| crystal | space group | method | net moment [μB per atom] |
|---|---|---|---|
| Ti2Sn3O10 | P-421m | HSE06 | 0.00 |